Computed values

bixbyite In2O3 (Ia-3), Mg on In's site, charge 0, spin 1/2, on the In site with 6 O at a mean 2.19 Å, about C2 symmetry, nucleus: In with 6 O at 2.12 to 2.23 Å, 2.23 Å from the atom with the most spin, mean of 2 alike
functional: r2SCAN on HSE06 geometries
remark: a lower, rearranged state exists
NQCC of ¹¹⁵In: 130 MHz
∫(ρ↑ − ρ↓) dV over the atom's Voronoi cell: -0.004 electrons

InGaZnO₄ (P2/m), complex of interstitial O and a Hf-on-In substitution, Ga and Zn ordered in rows, charge +2, spin 1/2, on the In site with 6 O at a mean 2.19 Å, about Cs symmetry, nucleus: In with 6 O at 2.09 to 2.27 Å, 2.98 Å from the atom with the most spin, mean of 2 alike
functional: HSE
NQCC of ¹¹⁵In: 181 MHz
EFG asymmetry parameter η: 0.65
∫(ρ↑ − ρ↓) dV over the atom's Voronoi cell: 0.005 electrons
spin-up minus spin-down s occupation in the atom's PAW sphere: -0.002 electrons
PAW-sphere p spin population of the atom: 0.002 electrons
d-projected spin magnetization within the atom's PAW sphere: 0.006 electrons